Calculated properties

| Compound | Symmetry | System | Method | Average volume per atom [Å^3/atom] |
|---|---|---|---|---|
| AuBi3 | P4/mmm | at 2 GPa | DFT-PBEsol | 29.1 |
| orthorhombic VAsBr | Cmmm | - | DFT-PBEsol | 20.7 |
| tetragonal HfPd2 intermetallic | I4/mmm | +0.8% biaxial strain parallel to (001) | PET-OMAD-S (machine-learned potential) | 16.6 |
| rhombohedral GeSnC2 | R3m | - | rev-vdW-DF2 | 14.2 |
| monoclinic GeSi2O6 | C2 | - | rigid-ion Morse (force field) | 13.7 |
| tetragonal WPt3 intermetallic | I4/mmm | -2.25% biaxial strain parallel to (001) | DFT-r2SCAN | 14.9 |
| Co2Si-type dinickel germanide | - | - | DFT-PBE | 12.0 |
| monoclinic Y4AsO4Cl | P2/m | - | DFT (LDA) | 16.2 |